Computed values

Task: estimate the r²SCAN result for the (001) surface of EuMoO4 (space group I41/a) (11.5 Å film) (remark: doubtful: so small a gap may close between the k-points).
Answer: theoretical band gap 0.02 eV